DFT results

With r²SCAN, we obtain for ordered Mg0.75Zn0.25Zr3 [P4/mmm] a plasma energy (a) of 2.3 eV and a plasma energy (c) of 2.4 eV.

With r²SCAN, we obtain for CN4Zr5 [R-3m] a plasma energy (a) of 7.4 eV and a plasma energy (c) of 6.6 eV.

Calculations on PtSnTb [Pnma] with r²SCAN yield a plasma energy of 3.8 eV, a root mean square Fermi speed of 0.52 ×10⁶ m/s, a states of both spins at Fermi level of 0.45 per eV per atom, an electron phonon coupling lambda of 0.47, a transport electron phonon coupling of 0.48 and a phonon energy below which half of the transport coupling lies of 9.4 meV.

With r²SCAN, we obtain for PtRhZn2 [Fm-3m] a plasma energy of 6.0 eV, a root mean square Fermi speed of 0.80 ×10⁶ m/s, a coupling weighted logarithmic mean phonon energy of 13 meV, a coupling weighted root mean square phonon energy of 17 meV, a lambda times mean square phonon energy of 27 meV² and a phonon energy below which half of lambda lies of 14 meV.

With GGA-PBEsol, we obtain for Ni5Pt3 [P4/mmm] a plasma energy (carriers by spin, majority) of 4.9 eV, a states at Fermi level (carriers by spin, majority) of 0.22 per eV per atom, an electron phonon coupling lambda (carriers by spin, majority) of 0.12, a transport electron phonon coupling (carriers by spin, majority) of 0.11, a plasma energy (carriers by spin, minority) of 4.3 eV and a states at Fermi level (carriers by spin, minority) of 1.51 per eV per atom.

With r²SCAN, we obtain for Al4C5Zr2 [R-3m] a plasma energy of 2.3 eV, a root mean square Fermi speed of 0.36 ×10⁶ m/s, a coupling weighted logarithmic mean phonon energy of 37 meV, a coupling weighted root mean square phonon energy of 52 meV, a lambda times mean square phonon energy of 770 meV² and a phonon energy below which half of lambda lies of 42 meV.

With r²SCAN, we obtain for Ni4SiTb [Cmmm] a plasma energy of 4.5 eV, a root mean square Fermi speed of 0.42 ×10⁶ m/s, a states of both spins at Fermi level of 0.58 per eV per atom, an electron phonon coupling lambda of 0.27, a transport electron phonon coupling of 0.28 and a phonon energy below which half of the transport coupling lies of 20 meV.

Calculations on NTi2Zr [Cmmm] with r²SCAN yield a plasma energy (a) of 2.7 eV, a plasma energy (b) of 3.6 eV and a plasma energy (c) of 4.1 eV.

Calculations on praseodymium monosilicide [Pnma] with r²SCAN yield a plasma energy (a) of 2.5 eV, a plasma energy (b) of 4.3 eV and a plasma energy (c) of 2.5 eV.

With r²SCAN, we obtain for Mg2Ni3Ga [R-3m] a plasma energy of 3.8 eV, a root mean square Fermi speed of 0.46 ×10⁶ m/s, a states of both spins at Fermi level of 0.36 per eV per atom, an electron phonon coupling lambda of 0.15, a transport electron phonon coupling of 0.15 and a phonon energy below which half of the transport coupling lies of 21 meV.

With PBEsol with spin–orbit coupling, we obtain for GeHfS [P4/nmm] a plasma energy (a) of 3.6 eV and a plasma energy (c) of 1.3 eV.

With r²SCAN, we obtain for Pd3S8 [R-3] a plasma energy (a) of 3.7 eV and a plasma energy (c) of 3.6 eV.